DFT results

silver-doped Hf$_{0.5}$Zr$_{0.5}$O$_2$ in the polar Pca2_1 phase, Ag on 6.25% of cation sites with compensating V_O on 4.69% of O sites, fully relaxed Hf$_{15}$Zr$_{15}$Ag$_2$O$_{61}$ supercell, one special quasi-random structure; r²SCAN+rVV10; volume per cation site 33.67 Å³; mean polar displacement of the anions from their fluorite sites 0.225 Å
MoO$_2$Cl$_2$(ads) on diamond(111) with one C–H bond per topmost C atom, adsorbed as the whole molecule, 1.14 per square nanometre; rev-vdW-DF2//r²SCAN+rVV10 (remark: not checked against measurements; the gap nearly closes, so it's sensitive to the cell and method); adsorption energy (negative if bound) -0.35 eV
polar orthorhombic HfO$_2$ in No. 29, complex formed by a F atom occupying an O lattice site and an interstitial H atom (F$_\text{O}$–H$_\text{i}$), charge -1, spin 1/2, on the O site with 3 Hf at a mean 2.10 Å, about C1 symmetry, nucleus: Hf with 1 H at 1.98 Å, 6 O at 2.07 to 2.58 Å and 1 F at 2.54 Å, with the most spin; DD-PBE0 on HSE06 geometries (remark: hardly checked against measurements for such a metal; this charge is never the stable one; the electron may be partly the host's own; the orbital term is left out, and may be large; the isotropic part lacks core polarization); isotropic ¹⁷⁷Hf hyperfine coupling a 42.3 MHz; axial ¹⁷⁷Hf hyperfine coupling b (A∥ = a + 2b) 6.32 MHz
NaCl-type AlN with 8.33% In and 8.33% Y substitution on the cation sublattice, fully relaxed Al$_{40}$In$_4$Y$_4$N$_{48}$ supercell, one special quasi-random structure; r²SCAN+rVV10; mean Bader charge of Al 2.53 e; mean Bader charge of Y 1.98 e; mean Bader charge of In 1.70 e; mean Bader charge of N -2.41 e
Al$_3$InP$_4$ in No. 215, interstitial Mg atom (Mg$_\text{i}$), atomically ordered alloy; DFT-HSE06 (remark: a lower state may be missing; a less sure level; may be too deep; a charge may not be stable; the host's gap may be too narrow; this method missed its lab check); transition level above valence band (+2/+1) 2.11 eV; transition level below conduction band (+2/+1) 0.29 eV
amorphous InGaZnO4 with 6.9 OH per nm², band of the bend of OH bonded to two Zn (mixed with the twist of SiH2 bonded to two O; one mode per cell) at the reacting site after the step O-H* + O-SiH2(NHtBu)* → (O)2SiH2* + tBuNH2 (earlier: SiH2(NHtBu)2 binds at O-H and loses NHtBu as tBuNH2), 1.2 nm² cell; rev-vdW-DF2 (remark: such values missed their lab check in r2SCAN+rVV10; one small patch, and a learned potential made the glass; the product may have lower forms); harmonic wavenumber 759 cm-1
amorphous Ga-Zn-O with Ga:Zn = 1:1, H atom (neighbours Zn at 1.59 Å (which has 3 O), Ga at 2.14 Å (4 O); nearest O at 2.42 and 2.49 Å) at interstitial H (charge -1; as H on metal; nearest metals Zn at 1.6 Å, Ga at 2.1 Å, Ga at 2.4 Å, Zn at 3.0 Å and Zn at 3.1 Å); LAK on r²SCAN geometries (remark: such values missed their lab check, which had only other elements; a learned potential made the glass; usually not the lowest form at this charge); quadrupole coupling C_Q of ²H 0.072 MHz; field-gradient asymmetry η 0.21
one adsorbed Sn atom on an Mo(100) substrate; DFT-PBEsol; energy change on exchange with a surface atom 0.562 eV
adsorbed Cu monomer on compressively strained Al(111) (1.5%, biaxial); RPBE (remark: the same calculation in r2SCAN+rVV10 missed its lab check on metal adatoms); adsorption energy from the free atom (negative if bound) -2.430 eV
wet-etch step in which aqueous HF$_2$⁻ and NH$_4$⁺ together break the Si-N bond of the SiCN model Si(CH$_3$)(OH)$_2$-NHSiH$_3$, microsolvated by 3 additional H2O, c(preassociated etchant) = 1 mol/L, associative path; ωB97M-V/C-PCM//B3LYP-D4 (remark: this method missed its lab check; in ωB97M-V/SMD it lies below a neighboring minimum, so is no barrier from that side); Gibbs energy of the third transition state relative to the separated reactants (Si-N breaks, 25 °C) 13.8 kJ/mol
4H-SiC, complex formed by a vanadium atom occupying a Si lattice site and an interstitial F atom, 4H polytype, charge -2, spin 1, on the hexagonal site of Si, about Cs symmetry, nucleus: C with 3 Si at 1.83 to 1.84 Å and 1 V at 2.03 Å, 2.03 Å from the atom with the most spin; PBEsol on HSE06 geometries; isotropic ¹³C hyperfine coupling a -10.5 MHz; axial ¹³C hyperfine coupling b (A∥ = a + 2b) 0.89 MHz; net spin on the atom (in its Voronoi cell) 0.025 electrons
the reaction Rh(CH2CHCH2)(CO)2* → Rh(CH2CCH2)(CO)2* + H* on Si-terminated MnP-type RhSi(011) (axes b < a < c) precovered with 20.2 Rh per nm², 1.58 nm² cell; rev-vdW-DF2 (remark: the surface itself rearranges); C-H distance in the transition state (breaking bond) 1.61 Å; magnitude of the transition state's imaginary frequency (rigid slab) 730 cm-1; net Bader charge on the adsorbate in the transition state -0.56 e; zero-point correction to the forward barrier -0.19 eV
surface reaction SiH$_2$(CH$_3$)$_2$_ads → SiH(CH$_3$)$_2$_ads + H_ads on single-crystal Pt(111); harmonic transition-state theory on RPBE//rev-vdW-DF2 (remark: it probably has a faster way to split; no saddle was found on the path; a reactant or product has no intact minimum); log10 of the backward rate constant in s⁻¹ (300 °C, per site at unit coverages) 3.2
Al$_3$Ru$_2$ in No. 139, bound C–vacancy pair, with the vacancy on the Ru site,, C next to 4 Ru and 1 Al, one Al atom moved from its own site to a site of Ru, including the vacancy's formation, C taken from diamond, removed Ru referred to the pure element; PBEsol on rescaled r²SCAN geometries (remark: not checked against measurements); solution energy (without zero-point energy) 3.54 eV
BH$_2$Cl adsorbed on the Rh (100) facet; RPBE//rev-vdW-DF2 (remark: the same calculation in rev-vdW-DF2 missed its lab check on binding energies; some starts fell apart, so it may be short-lived); harmonic free energy of adsorption at 10 Pa (200 °C) -0.07 eV; harmonic free energy of adsorption at 10 Pa (300 °C) 0.18 eV; harmonic free energy of adsorption at 10 Pa (400 °C) 0.43 eV
ZrSiO4 in I41/amd, La on Zr's site next to interstitial H, charge +1, spin 1/2, about C1 symmetry, nucleus: Zr with 8 O at 2.06 to 2.30 Å, 2.22 Å from the atom with the most spin; DFT-HSE06 (remark: this charge is never the stable one; the isotropic part is numerically unsure by about 3 MHz; the isotropic part lacks core polarization); isotropic ⁹¹Zr hyperfine coupling a 10.2 MHz
Al$_2$SbAs in No. 115, Ti atom occupying an Al lattice site (Ti$_\text{Al}$), ordered phase of the alloy, optimal growth conditions for incorporation, chemical potentials of -1.17 eV (Ti) and -0.2 eV (Al) relative to their elemental references; r²SCAN+rVV10 with HSE06 band edges (remark: not checked against measurements); formation energy with Fermi level at valence band top (charge +1) 1.11 eV; formation energy with Fermi level at valence band top (charge 0) 1.72 eV; formation energy with Fermi level at valence band top (charge -1) 3.05 eV; formation energy with Fermi level in mid gap 1.72 eV
theta-Al$_2$O$_3$ in No. 12, complex formed by a N atom occupying an O lattice site and a N atom occupying an O lattice site (N$_\text{O}$–N$_\text{O}$), charge +2, at a 3-fold site of O, Ci symmetry, local vibrational mode: the only one, mainly a stretch of N-N; DFT-r2SCAN; share of the mode's kinetic energy (on one of the defect's two N) 0.50; share of the mode's kinetic energy (on the other of the defect's two N) 0.50
GeH$_4$ on the bare (110) surface of rutile TiO$_2$, adsorbed as the whole molecule, 0.87 per square nanometre; HSE06-D3//r²SCAN+rVV10 (remark: not checked against measurements; depends on the slab's thickness; at best metastable, as a reacted form is lower in r2SCAN+rVV10); adsorption energy (negative if bound) -0.58 eV
aqueous [Pt(C2H8N2)2]²⁺, square planar, singlet, ligand bound by 4 amine N; ligand, in any protonation state: ethylenediamine; B3LYP-D4/C-PCM with 12 explicit outer waters; mean bond length from Pt to the ligand's amine N 2.072 Å; number of hydrogen bonds donated to the outer waters 6; number of hydrogen bonds accepted from the outer waters 0.00
bare AlN(10-10) surface, band of the C-H stretch of CH3 bonded to N (the highest in wavenumber of 6 such; one mode per cell) at the reacting site after the step Hf(NMe2)4 → Hf(NMe2)3* + NMe2*, cell area 0.9 nm²; r²SCAN+rVV10 (remark: not checked against measurements; the product may have lower forms); infrared intensity (per cell, field normal to the surface) 0.6 km/mol
amorphous In-Zn oxide (In:Zn = 1:5), O atom (neighbours Zn at 2.07 Å (which has 3 O), Zn at 2.11 Å (5 O), Zn at 2.11 Å (4 O), Zn at 2.14 Å (4 O), In at 2.24 Å (6 O); 2.58 Å from the defect) at an O vacancy (charge 0; the missing O was bonded to 4 Zn; nearest metals Zn at 1.7 Å, Zn at 1.7 Å, Zn at 1.8 Å, Zn at 2.4 Å and Zn at 3.2 Å); DFT-r2SCAN (remark: not checked against measurements; a learned potential made the glass; with the core hole its sign may differ); initial-state O 1s binding-energy shift (relative to its element's mean in the defect-free film) 0.05 eV; initial-state O 1s binding-energy shift (relative to the same atom without the defect) 0.28 eV
conversion of adsorbed CNC(CH3)NC and adsorbed oxygen into adsorbed CNC(CH2)NC and adsorbed OH on Ni(111); optB88-vdW//rev-vdW-DF2 (remark: not checked against measurements); reaction energy (each species adsorbed separately) 0.84 eV
a-In–Ga–Zn–O with cation ratio In:Ga:Zn = 5:1:3, In atom (bonded to 5 O at 2.05 to 2.41 Å), defect-free, melt-quenched sample 6; LAK on r²SCAN geometries (remark: such values missed their lab check, which had only other elements; a learned potential made the glass); quadrupole coupling C_Q of ¹¹⁵In -245 MHz